Calculated properties

PBEsol gives a (110)-oriented TiO₂/SnO₂ superlattice in the rutile structure (1/3 cation-layer stacking, stress-free) (remark: not checked against measurements) an energy relative to 0.25 rutile TiO2 + 0.75 rutile SnO2 of 61.4 meV per formula unit.
r2SCAN+rVV10 predicts that the reaction SiHCl3(g) → SiHCl2* + Cl* (dissociative adsorption; the two halves go to the two atoms of one dimer) at whichever two nearby dimer atoms give the lowest path (bare Si and bare Si) on bare Si(001)-2×1 in a supercell containing four dimers (periodic surface cell, 1.18 nm²) has a zero-point correction to the activation barrier (from the adsorbed state) of -0.01 eV, a zero-point correction to the transition-state energy (relative to the separated reactants) of 0.00 eV, a zero-point correction to the adsorption energy before reaction of 0.01 eV and a zero-point correction to the reaction energy (from the separated reactants to the product) of 0.03 eV.
ωB97M-V/SMD//B3LYP-D4 predicts that the aqueous cleavage of the Zn-O bond of Zn(OH)(H2O)2-OSn(OH)3 (a cluster model of an oxide of In, Ga, Zn or Sn, such as IGZO or ITO) by oxalic acid (3 further explicit waters, etchant at 1 mol/L, a path on which the metal first binds the new group) (remark: this method missed its lab check; the change with temperature is unreliable; the vibrations don't confirm a saddle; the metal has fewer neighbors than in many solids, so may react far more easily than its film; the metal may hold too few waters; ωB97M-V's barriers on metals are below measured ones; forms with a further bridge, which can be much lower, were left out) has a Gibbs energy barrier at 80 °C (largest rise from the reactants or any minimum reached first) of 51.0 kJ/mol and a log10 of the Eyring rate per bond in s⁻¹ (80 °C, 1 mol/L of etchant) of 5.3.
HSE06 + one-dimensional multiphonon theory predicts that Sb on Si's site in beta-Si3N4 (P63/m) (net spin 0 μB at charge -1 and 1 μB at charge -2) (remark: it has rearranged away from the named sites; such values missed their lab check badly, and real capture can be far faster) has a direct multiphonon capture cross-section at 300 K (electron capture at charge -1) of 4.8e-21 cm², a direct multiphonon capture cross-section at 150 K (electron capture at charge -1) of 7.7e-22 cm², a direct multiphonon capture cross-section at 450 K (electron capture at charge -1) of 1.1e-20 cm², a direct multiphonon capture coefficient at 300 K (electron capture at charge -1) of 6.7e-14 cm³/s and an activation energy of the capture cross-section near 300 K (electron capture at charge -1) of 0.06 eV.
r2SCAN+rVV10 with HSE06 band edges gives Pd on In's site in zinc-blende InAs (F-43m) (in the growth that favours it most, with chemical potentials relative to the elements of -0.66 eV for Pd and -0.51 eV for In) (remark: not checked against measurements) a formation energy with Fermi level at valence band top (charge -2) of 3.72 eV.
DLPNO-CCSD(T)/CBS//B3LYP-D4 plus ωB97M-V/SMD solvation predicts that the aqueous cleavage of the B-O bond of B(OH)2-OB(OH)2 (a cluster model of B2O3) by HF (3 further explicit waters, etchant at 1 mol/L, associative path) (remark: this method missed its lab check) has a Gibbs energy of the reactant complex relative to the separated reactants (25 °C) of 21.8 kJ/mol, a Gibbs energy of the first transition state relative to the separated reactants (B-F forms and H transfer, 25 °C) of 57.5 kJ/mol, a Gibbs energy of the first intermediate relative to the separated reactants (adduct, 25 °C) of 26.7 kJ/mol, a Gibbs energy of the second intermediate relative to the separated reactants (adduct, 25 °C) of 33.5 kJ/mol, a Gibbs energy of the third transition state relative to the separated reactants (B-O breaks, 25 °C) of 34.3 kJ/mol and a Gibbs energy of the product complex relative to the separated reactants (25 °C) of 12.6 kJ/mol.
RPBE on r2SCAN geometries predicts that a knocked-on oxygen atom in SiO₂ (low-quartz structure, supercell of 180 atoms at 0 K, struck atom bound to 2 Si and launched with 13.1 eV along [-0.78 1 -0.22 -0.16], 89° from the vector to a bonded atom, O at forward distance 3.5 Å and lateral offset 0.8 Å, one simulation) (remark: not checked against measurements) has a potential energy over the perfect crystal's (at the trajectory's highest frame) of 10.15 eV.
optB88-vdW on rev-vdW-DF2 geometries gives an ordered monolayer of the thiol C8H18S (R-SH → RS* + ½ H2, R = octyl) on adsorbate-free Au(111) surface (molecular coverage 5.49 nm⁻², 2 per periodic cell) (remark: not checked against measurements; noisy by about 0.05 eV; without the herringbone reconstruction) a work function of the uncoated surface of 5.49 eV.